Computed values

Within HSE, C4 Mo1 Si2 Ta1 in P3m1 is found to have a calculated electronic band gap of 0.00 eV.
Within r²SCAN, neutral Va(Pd) (site 5 of 5) in Ga1 Pd14 V1 in P4/mmm (32-atom cell, from the pure elements) is found to have an E_form of 1.16 eV.
Neutral v(P) in Hf1 Ni1 P1 in Pnma (24-atom cell) was studied in r²SCAN, where its average outward displacement of the defect's nearest neighbors equals -0.049 angstrom and its largest atomic shift in the host crystal equals 0.183 angstrom.
Within r²SCAN, As1 Hf2 Ni1 P1 in P6_3/mmc is found to have a density of states within about 0.2 eV of the Fermi energy of 0.196 states/eV per atom.
Within PET-OMat-S (machine-learned potential), Cl(S) (site 1 of 3) in Pd1 S8 Ti4 in C2/m (1 in 16) is found to have a substitutional energy of -0.68 eV.
Neutral v(Fe) in Ba1 Eu1 Fe2 O5 in P4/mmm (36-atom cell) was studied in GGA-PBEsol (remark: not the ground state), where its density of states within about 0.4 eV of the Fermi energy equals 1.031 states/eV per atom, its spin polarisation of the electronic states near the Fermi level equals 41.18 %, its net spin magnetic moment per cell equals 49.87 Bohr magnetons and its maximum spin magnetic moment on a single atom equals 6.249 Bohr magnetons.
A neutral Mg vacancy in Mg4AlNbO8 in F-43m (56-atom cell) was studied in r²SCAN, where its net spin magnetic moment per cell equals 2 Bohr magnetons and its maximum spin magnetic moment on a single atom equals 0.483 Bohr magnetons.
Neutral H(i) in ordered CdS0.25Se0.25Te0.5 in P-4m2 (32-atom cell, from the pure elements) was studied in vdW-DF2 (remark: doubtful: it includes the strain energy of another functional's geometry), where its E_form equals 1.78 eV.
Within r²SCAN+rVV10, Co1 Ga1 Li1 Ta1 in F-43m is found to have a formation energy per atom of -0.28 eV per atom.
Co1 Cu1 Pt1(110) in P4mm (3.8 Å film) was studied in WC, where its density of states within about 0.2 eV of the Fermi energy equals 0.828 states/eV per atom, its spin polarisation of the electronic states near the Fermi level equals -58.00 % and its maximum spin magnetic moment on a single atom equals 2.026 Bohr magnetons.
Within GGA-PBEsol, Cu1 Pt4 Sn1(100) in C2/m (8.8 Å film) is found to have an E_vac − EF of 5.17 eV.
Within r²SCAN+D3(BJ), Hf(Mo) in 2H-MoS2 (12.5% Hf) is found to have a cell parameter a of 3.220 angstrom, a c-axis length of 12.19 angstrom, a mean dopant-site bond length (CN = 6) of 2.476 angstrom and a ΔV_atom/V_atom of 1.985 %.
B(N) (site 1 of 2) in beta-Cr2N in P-31m (11.1% B) was studied in GGA-PBEsol (remark: doubtful), where its net spin magnetic moment per cell equals 2.898 Bohr magnetons.
Within HSE, ordered In1.5Al0.5NAs in Cm is found to have a calculated electronic band gap of 0.00 eV.
Within SG4, neutral v(Hf) (site 2 of 2) in Al1 Ga2 Hf3 Ni1 Rh2 in Cm (27-atom cell) is found to have a density of states within about 0.4 eV of the Fermi energy of 0.585 states/eV per atom.
A neutral P vacancy (site 1 of 4) in In2GaP2As in Cm (36-atom cell) was studied in HSE (remark: doubtful), where its calculated maximum gap around the Fermi energy equals 0.818 eV, its net spin magnetic moment per cell equals 0.250 Bohr magnetons and its maximum spin magnetic moment on a single atom equals 0.037 Bohr magnetons.